Ba1 Cd1 Cl1 P1 [#160] was studied in rev-vdW-DF2, where its lattice constant a equals 4.431 Å, its lattice constant c equals 20.65 Å, its density equals 4.485 g/cm³, its mean distance to the nearest neighbour equals 2.837 Å and its mean distance from Cl to its 3 nearest neighbours equals 3.046 Å.
Within r²SCAN, indium incorporated on the germanium sublattice in Heusler FeCo₂Ge (1 out of 8) is found to have a lattice constant a of 5.731 Å, a mean distance from the doped site to its 8 nearest neighbours of 2.562 Å and a change in volume per atom of 1.422 %.
Within r²SCAN, Al1 Cs1 Te2 [#140] is found to have a lattice constant a of 9.224 Å and a lattice constant c of 7.155 Å.
Scandium incorporated on the yttrium sublattice in Al1 Cu6 Y2 [#164] (1 out of 6) was studied in r²SCAN, where its lattice constant a equals 5.386 Å, its lattice constant c equals 5.618 Å, its mean distance from the doped site to its 18 nearest neighbours equals 3.122 Å and its change in volume per atom equals -1.546 %.
Within PBEsol, a film, in (110) orientation, of Cu1 Ga1 Ni1 Rh1 (approximately 8 Å thick) is found to have a lattice constant a of 4.097 Å, a lattice constant b of 5.794 Å, a mean distance to the nearest neighbour of 2.478 Å and a height between the outermost atoms of 6.412 Å.
Cd4 Mg2 S3 Se3 [#10] was studied in r²SCAN, where its lattice constant a equals 6.752 Å, its lattice constant b equals 3.896 Å and its lattice constant c equals 9.544 Å.
Within r²SCAN, gold incorporated on the iron sublattice in Fe1 Pt2 Zn1 [#123] (1 out of 8) is found to have a lattice constant a of 2.807 Å, a lattice constant c of 7.217 Å, a mean distance from the doped site to its 12 nearest neighbours of 2.772 Å and a change in volume per atom of 1.341 %.
V substituting for Si in Co3Si [P63/mmc] (1 in 6) was studied in r²SCAN, where its lattice constant a equals 4.903 Å, its lattice constant c equals 3.918 Å, its mean distance from the doped site to its 12 nearest neighbours equals 2.445 Å and its change in volume per atom equals 0.676 %.
Ga1 La3 Zn2 [#123] was studied in r²SCAN, where its lattice constant a equals 3.740 Å and its lattice constant c equals 11.39 Å.
Ag1 Cr3 O8 [#2] was studied in HSE06, where its lattice constant a equals 5.085 Å, its lattice constant b equals 5.084 Å and its lattice constant c equals 7.209 Å.
Indium incorporated on the gallium sublattice (site 3 of 3) in Al1 As2 Ga3 Sb2 [#6] (1 out of 12) was studied in r²SCAN, where its lattice constant a equals 7.264 Å, its lattice constant b equals 4.196 Å, its lattice constant c equals 7.281 Å, its mean distance from the doped site to its 4 nearest neighbours equals 2.703 Å and its change in volume per atom equals 1.412 %.
Within r²SCAN, indium incorporated on the gold sublattice in Au4 Yb1 [#12] (1 out of 24) is found to have a lattice constant a of 9.427 Å, a lattice constant b of 4.290 Å, a lattice constant c of 6.662 Å, a mean distance from the doped site to its 12 nearest neighbours of 3.028 Å and a change in volume per atom of 0.697 %.